At the HSE06 hybrid DFT level, trigonal rubidium thallium thorium bromide RbTlThBr6 (space group P-31c, #163) shows a calculated band gap of 4.5 eV.